Task: estimate the DFT (PBE) result for a 2D form of indium(II) selenide.
Answer: conduction band minimum below the vacuum level 4.5 eV

Q: What does DFT-LDA give for a 2D form of corrosive sublimate?
A: The conduction band minimum below the vacuum level is 5.3 eV.

Task: estimate the RPBE result for a 2D form of indium(II) telluride.
Answer: conduction band minimum below the vacuum level 3.8 eV

Q: What does DFT (PBEsol) give for a sheet of PbSnBr4?
A: The conduction band minimum below the vacuum level is 4.4 eV.

Task: estimate the PBE+D4 result for a 2D form of In₃Al₂GaSe₄Te₂ (+3% uniaxial strain along a shortest lattice vector, other dimensions held).
Answer: conduction band minimum below the vacuum level 4.2 eV

Q: What does HSE06@PBE give for a 2D form of Bi₂SeTe₂ (-1% uniaxial strain in its plane, at right angles to a shortest lattice vector) (remark: doubtful)?
A: The conduction band minimum below the vacuum level is 4.7 eV.

Q: What does PBE+D3(BJ) give for a 2D form of Cd₂PI (on the lattice of Cd2AsI)?
A: The conduction band minimum below the vacuum level is 3.9 eV.

Q: What does DFT (PBE) give for a 2D form of Hf₂PtS₅Se (remark: doubtful)?
A: The conduction band minimum below the vacuum level is 4.8 eV.

Q: What does DFT-LDA give for a 2D form of zirconium disulphide (+2% biaxial strain in its plane)?
A: The conduction band minimum below the vacuum level is 5.5 eV.

Task: estimate the HSE06 hybrid DFT result for a sheet of Bi2Te3.
Answer: conduction band minimum below the vacuum level 4.4 eV

Q: What does PBE0@PBE give for a sheet of GeBi2Te4 (+2% uniaxial strain along a shortest lattice vector, other dimensions held) (remark: doubtful)?
A: The conduction band minimum below the vacuum level is 4.0 eV.

Q: What does DFT (PBE) give for a sheet of InS?
A: The conduction band minimum below the vacuum level is 4.7 eV.